DFT results

Li4CaHgSn2 in R-3m was studied in MACE-MPA-0 (machine-learned potential), where its E_form equals -0.42 eV atom⁻¹. Within GGA-PBE, NaCuHg in P-6m2 (remark: without LO-TO splitting) is found to have a maximum zone-center phonon frequency (no LO-TO splitting) of 150 1/cm. Within GGA-PBE, Cd2Zn3S5 in R3m (+1.2% biaxial strain in the (0001) plane) is found to have an electron band mass of 0.14 m_e. Within MACE-MPA-0 (machine-learned potential), Ga1 Ni4 Si3 V4 in P4̄3m, no. 215 is found to have an E_form of -0.27 eV atom⁻¹.